{"compound": "CaCuPt2O6", "space_group": "No. 65", "method": "r2SCAN meta-GGA", "fully quasi-harmonic mean linear thermal expansivity at T = 300 K computed with r2SCAN [ppm/K]": 5.3, "fraction of the positive contribution to thermal expansion canceled by modes with negative Grüneisen parameters at 300 K (r2SCAN) [%]": 0.00, "lattice heat conductivity over linear thermal expansivity (λ_lat/α) at 300 K with the r2SCAN functional [MW/m]": 7.40}
{"compound": "WRe4Al4", "space_group": "No. 139", "method": "r2SCAN meta-GGA", "fully quasi-harmonic mean linear thermal expansivity at T = 300 K computed with r2SCAN [ppm/K]": 6.3, "fraction of the positive contribution to thermal expansion canceled by modes with negative Grüneisen parameters at 300 K (r2SCAN) [%]": 0.00}
{"compound": "La2NiN2", "space_group": "I4/mmm", "method": "r2SCAN meta-GGA", "fully quasi-harmonic mean linear thermal expansivity at T = 300 K computed with r2SCAN [ppm/K]": 8.6, "fraction of the positive contribution to thermal expansion canceled by modes with negative Grüneisen parameters at 300 K (r2SCAN) [%]": 1, "absolute difference between the r2SCAN mean linear thermal expansion coefficient from 300 to 1000 K and 8 × 10⁻⁶/K [ppm/K]": 1.1}
{"compound": "Ba3GaN3", "space_group": "P63/m", "method": "r2SCAN meta-GGA", "fully quasi-harmonic mean linear thermal expansivity at T = 300 K computed with r2SCAN [ppm/K]": 13.5, "fraction of the positive contribution to thermal expansion canceled by modes with negative Grüneisen parameters at 300 K (r2SCAN) [%]": 2, "minimum principal CTE α_min at 300 K (r2SCAN) [ppm/K]": 10.5, "maximum coefficient of linear thermal expansion in any direction at 300 K (r2SCAN) [ppm/K]": 16.0}
{"compound": "beta-Ge3N4", "space_group": "No. 176", "method": "r2SCAN meta-GGA", "fully quasi-harmonic mean linear thermal expansivity at T = 300 K computed with r2SCAN [ppm/K]": 1.6, "fraction of the positive contribution to thermal expansion canceled by modes with negative Grüneisen parameters at 300 K (r2SCAN) [%]": 24}
{"compound": "C40 TiSi2", "method": "r2SCAN meta-GGA", "fully quasi-harmonic mean linear thermal expansivity at T = 300 K computed with r2SCAN [ppm/K]": 9.9, "fraction of the positive contribution to thermal expansion canceled by modes with negative Grüneisen parameters at 300 K (r2SCAN) [%]": 0.00, "experimental value": "TiSi2 (ε): linear thermal expansion coefficient 10.5 10⁻⁶/K (293 to 1343 K)"}
{"compound": "La2Be2SiO7", "space_group": "No. 113", "method": "r2SCAN meta-GGA", "fully quasi-harmonic mean linear thermal expansivity at T = 300 K computed with r2SCAN [ppm/K]": 7.1, "fraction of the positive contribution to thermal expansion canceled by modes with negative Grüneisen parameters at 300 K (r2SCAN) [%]": 0.00, "minimum principal CTE α_min at 300 K (r2SCAN) [ppm/K]": 5.7, "maximum coefficient of linear thermal expansion in any direction at 300 K (r2SCAN) [ppm/K]": 7.4}
{"compound": "BaLa2O2F4", "space_group": "No. 139", "method": "r2SCAN meta-GGA", "fully quasi-harmonic mean linear thermal expansivity at T = 300 K computed with r2SCAN [ppm/K]": 17.2, "fraction of the positive contribution to thermal expansion canceled by modes with negative Grüneisen parameters at 300 K (r2SCAN) [%]": 0.00, "mean linear CTE mismatch with 17 × 10⁻⁶/K at 300 K (r2SCAN) [ppm/K]": 1.6}
{"compound": "Pt2TiO6", "space_group": "P42/mnm", "method": "r2SCAN meta-GGA", "fully quasi-harmonic mean linear thermal expansivity at T = 300 K computed with r2SCAN [ppm/K]": 3.4, "fraction of the positive contribution to thermal expansion canceled by modes with negative Grüneisen parameters at 300 K (r2SCAN) [%]": 9, "lattice heat conductivity over linear thermal expansivity (λ_lat/α) at 300 K with the r2SCAN functional [MW/m]": 8.32}
{"compound": "Mg3Ta6O11", "space_group": "No. 164", "method": "r2SCAN meta-GGA", "fully quasi-harmonic mean linear thermal expansivity at T = 300 K computed with r2SCAN [ppm/K]": 5.4, "fraction of the positive contribution to thermal expansion canceled by modes with negative Grüneisen parameters at 300 K (r2SCAN) [%]": 1, "lattice heat conductivity over linear thermal expansivity (λ_lat/α) at 300 K with the r2SCAN functional [MW/m]": 3.22}
{"compound": "AlSbO4", "space_group": "No. 65", "method": "r2SCAN meta-GGA", "fully quasi-harmonic mean linear thermal expansivity at T = 300 K computed with r2SCAN [ppm/K]": 4.6, "fraction of the positive contribution to thermal expansion canceled by modes with negative Grüneisen parameters at 300 K (r2SCAN) [%]": 1, "lattice heat conductivity over linear thermal expansivity (λ_lat/α) at 300 K with the r2SCAN functional [MW/m]": 9.72}
{"compound": "Mg3BeSi2O8", "space_group": "R3", "method": "r2SCAN meta-GGA", "fully quasi-harmonic mean linear thermal expansivity at T = 300 K computed with r2SCAN [ppm/K]": 1.7, "fraction of the positive contribution to thermal expansion canceled by modes with negative Grüneisen parameters at 300 K (r2SCAN) [%]": 50, "thermoelastic relaxation strength at 300 K (r2SCAN) [parts per thousand]": 0.42}
{"compound": "andalusite (Al2SiO5)", "method": "r2SCAN meta-GGA", "fully quasi-harmonic mean linear thermal expansivity at T = 300 K computed with r2SCAN [ppm/K]": 6.2, "fraction of the positive contribution to thermal expansion canceled by modes with negative Grüneisen parameters at 300 K (r2SCAN) [%]": 2, "minimum principal CTE α_min at 300 K (r2SCAN) [ppm/K]": 0.4, "maximum coefficient of linear thermal expansion in any direction at 300 K (r2SCAN) [ppm/K]": 10.9, "spread in linear thermal expansivity among the three axes at 300 K calculated with r2SCAN [ppm/K]": 10.5, "minimum axial CTE at 300 K (r2SCAN) [ppm/K]": 0.4, "experimental value": "linear thermal expansion coefficient 8.7 10⁻⁶/K (andalusite, 298 to 573 K)"}
{"compound": "Li6BeO4", "space_group": "No. 186", "method": "r2SCAN meta-GGA", "fully quasi-harmonic mean linear thermal expansivity at T = 300 K computed with r2SCAN [ppm/K]": 18.4, "fraction of the positive contribution to thermal expansion canceled by modes with negative Grüneisen parameters at 300 K (r2SCAN) [%]": 0.00, "mean linear CTE mismatch with 17 × 10⁻⁶/K at 300 K (r2SCAN) [ppm/K]": 0.3}
{"compound": "BaLa2ZnO5", "space_group": "No. 140", "method": "r2SCAN meta-GGA", "fully quasi-harmonic mean linear thermal expansivity at T = 300 K computed with r2SCAN [ppm/K]": 15.2, "fraction of the positive contribution to thermal expansion canceled by modes with negative Grüneisen parameters at 300 K (r2SCAN) [%]": 0.00, "mean linear CTE mismatch with 17 × 10⁻⁶/K at 300 K (r2SCAN) [ppm/K]": 3.2}
{"compound": "MgTi(BO3)2", "space_group": "R-3", "method": "r2SCAN meta-GGA", "fully quasi-harmonic mean linear thermal expansivity at T = 300 K computed with r2SCAN [ppm/K]": 7.7, "fraction of the positive contribution to thermal expansion canceled by modes with negative Grüneisen parameters at 300 K (r2SCAN) [%]": 0.00, "lattice heat conductivity over linear thermal expansivity (λ_lat/α) at 300 K with the r2SCAN functional [MW/m]": 1.72}